{"formula": "PtMg4Y", "sg": "Pmma", "xc": "DFT (r2SCAN)", "electrons outside the atoms per formula unit": 0.22}
{"formula": "Ga2Mg3Y", "sg": "Immm", "xc": "DFT (r2SCAN)", "electrons outside the atoms per formula unit": 0.07}